DFT results

transition-state theory on RPBE//r²SCAN+rVV10 run on α-cristobalite SiO₂(101) surface with 4.9 single silanols/nm², etch step (*O)3SiF + H2O(g) → (*O)2SiF(OH) + *OH (H2O breaking the Si-O back bond; biaxially strained by -2%), cell area 1.57 nm² (remark: r2SCAN+rVV10 missed its lab check on barriers; a higher saddle may lie on the way) finished: log10 of the rate of crossing the barrier in s⁻¹ (from the gas at 1 Torr, per free site, 25 °C) = -24.4, log10 of the rate of crossing the barrier in s⁻¹ (from the gas at 1 Torr, per free site, 250 °C) = -13.1, log10 of the rate of crossing the barrier in s⁻¹ (from the gas at 1 Torr, per free site, 600 °C) = -7.1, log10 of the rate constant of crossing the barrier in s⁻¹ (from the adsorbed state, 25 °C) = -19.1, log10 of the rate constant of crossing the barrier in s⁻¹ (from the adsorbed state, 250 °C) = -5.9, log10 of the rate constant of crossing the barrier in s⁻¹ (from the adsorbed state, 600 °C) = 1.1